Computed values

WAl12 [Im-3] by optB88-vdW (remark: doubtful) -> N(E) within ~0.4 eV of E_F 0.319 states/eV per atom
Ta₂NbMoSe₈ [P6̄m2], bismuth replacing tantalum (Bi_Ta), 16.7% Bi doping by rVV10 -> N(E) within ~0.4 eV of E_F 0.513 states/eV per atom